Simulation summary

hafnon (HfSiO4), B_Si–V_O complex, charge +1, atom: B with 3 O at 1.38 to 1.39 Å, part of the defect
functional: PBEsol ΔSCF on r2SCAN geometries
remark: such values missed their lab check, which had only other elements
B 1s BE shift referenced to the boron-on-silicon defect with charge -1: 0.53 eV

clean (0001) surface of β-Si3N4, B atom (in B2H5; bonded to 3 H and B, and to N of the surface; B-B 1.85 Å, B-surface N 1.59 Å) of reacted B2H6 (split into B2H5 (on N and Si) and H (on Si)), adsorbate coverage of 0.67 per nm²
functional: r2SCAN ΔSCF on r2SCAN+rVV10 geometries
remark: not checked against measurements; the surface is metastable, as it has a lower form; other products may be lower
chemical shift ΔE_b of the boron 1s binding energy relative to boron bonded to 4 hydrogen atoms and to boron in B2H6 vapour: -1.19 eV
B 1s BE shift due to initial-state effects (ref. B bound to 4 H and B in B2H6 vapour): 0.59 eV
final-state contribution to the B 1s core-level shift relative to B bonded to 4 H and B in gas-phase B2H6: -1.78 eV

bare Cu2O(111), B atom (in B2H6; bonded to 4 H, and to Cu of the surface) of reacted B2H6 (rearranged), coverage 0.81 per nm²
functional: HSE06 ΔSCF on r2SCAN+rVV10 geometries
remark: not checked against measurements; another termination may be more stable; the surface is metastable, as it has a lower form; includes a rearrangement of the slab; other products may be lower
chemical shift ΔE_b of the boron 1s binding energy relative to boron bonded to 4 hydrogen atoms and to boron in B2H6 vapour: -3.06 eV

alpha-quartz SiO2, B_Si–K_i complex, charge 0, atom: B with 4 O at 1.43 to 1.53 Å, part of the defect
functional: r2SCAN ΔSCF
remark: such values missed their lab check, which had only other elements
B 1s BE shift referenced to the boron-on-silicon defect with charge -1: 1.12 eV
initial-state contribution to the B 1s core-level shift relative to substitutional B on the Si site in charge state -1: 1.17 eV
core-hole screening contribution to the B 1s binding-energy shift with respect to substitutional B_Si with charge -1: -0.05 eV

h-BN (P63/mmc), B_N–Be_B complex, at the measured lattice, charge +3, atom: B with 3 N at 1.50 to 1.54 Å and 1 Be at 2.00 Å, part of the defect
functional: PBEsol ΔSCF on r2SCAN geometries
remark: such values missed their lab check, which had only other elements; less sure, as charge may have moved towards the hole
binding-energy shift of the B 1s photoemission peak from its position in the defect-free material: 4.51 eV

wurtzite BeO, B_Be–H_i complex, charge 0, atom: B with 1 H at 1.14 Å and 3 O at 1.51 to 1.52 Å, part of the defect
functional: r2SCAN ΔSCF
remark: such values missed their lab check, which had only other elements
B 1s BE shift referenced to the boron-on-beryllium defect with charge +1: -2.35 eV
initial-state contribution to the B 1s core-level shift relative to substitutional B on the Be site in charge state +1: -1.99 eV
core-hole screening contribution to the B 1s binding-energy shift with respect to substitutional B_Be with charge +1: -0.36 eV

4H-SiC (P63mc), B_Si–Ga_Si complex, 4H polytype, charge 0, on the Si site with 4 C at 1.89 to 1.90 Å, atom: B with 4 C at 1.63 to 2.10 Å, part of the defect
functional: r2SCAN ΔSCF
remark: such values missed their lab check, which had only other elements
B 1s BE shift referenced to the boron-on-silicon defect with charge -1: 0.57 eV
initial-state contribution to the B 1s core-level shift relative to substitutional B on the Si site in charge state -1: 0.64 eV
core-hole screening contribution to the B 1s binding-energy shift with respect to substitutional B_Si with charge -1: -0.07 eV